## Ga$_6$N$_2$Sb$_3$As (P1)
PET-OMAD-S (machine-learned potential) results
polycrystalline shear modulus in the Voigt-Reuss-Hill approximation: 40.01 GPa
Hill Young's modulus E$_H$: 101.2 GPa
highest Γ-point phonon frequency of the simulation cell: 577.9 cm^-1
formation energy referenced to the Imm2 phases of Ga$_3$NAs$_2$ and Ga$_3$NSb$_2$: 10.79 meV/atom
isotropic Poisson ratio (VRH): 0.264
longitudinal sound speed in the polycrystalline material: 4.572 km s⁻¹

## wurtzite BAs (P63mc)
PBEsol on HSE06 bands with spin–orbit coupling results
remark: doubtful
isotropically averaged hole mobility (T = 300 K): 6031 cm²/(V s)
hole mobility in the ab plane at 300 K: 7335 cm²/(V s)
μ$_h$ (∥ c, 300 K): 3422 cm²/(V s)
300 K mobility of holes in the loading direction: 3422 cm²/(V s)
μ$_p$ (⊥ stress, avg., 300 K): 7335 cm²/(V s)

## ScP (P6$_3$/mmc)
DFT (r2SCAN) results
density of electronic states g(E) within roughly 0.2 eV on either side of the Fermi level: 0.117 states/eV per atom

## CdHgZn$_2$Te$_4$ (Cm)
DFT (PBEsol) results
bulk modulus B: 45 GPa

## HfTaW2C4 (Cmmm)
MS0 results
average volume per atom: 10.9 A^3/atom

## Cs$_3$TaSeTe$_3$ (R3m)
PET-OMat-S (machine-learned potential) results
average volume per atom: 49.3 A^3/atom

## HgZnSSe (Pmm2)
SCAN0 results
theoretical smallest valence-to-conduction band gap at the same k-point: 1.850 eV

## In$_4$SbBi$_3$ (P$\bar{4}$3m)
PET-OMat-S (machine-learned potential) results
average volume per atom: 39.4 A^3/atom

## Ir$_4$PdAuZn$_6$ (I4/mmm)
DFT (r2SCAN) results
density of electronic states g(E) within roughly 0.4 eV on either side of the Fermi level: 0.429 states/eV per atom
highest Γ-point phonon frequency of the simulation cell: 236.2 cm^-1

## V$_5$Si (Cmmm), at 4.5 GPa
hybrid DFT (HSE06) results
density of electronic states g(E) within roughly 0.2 eV on either side of the Fermi level: 0.498 states/eV per atom

## alpha-cristobalite SiO2 (P41212), +1% uniaxial strain along [001]
DFT (r2SCAN) results
lowest zone-center optical phonon frequency (negative if imaginary): 43.13 cm^-1

## Rb2K2SrCa3Sb4 (Fmm2)
DFT-LDA results
remark: doubtful
hole eff. mass (directional harmonic avg.): 2.470 m_0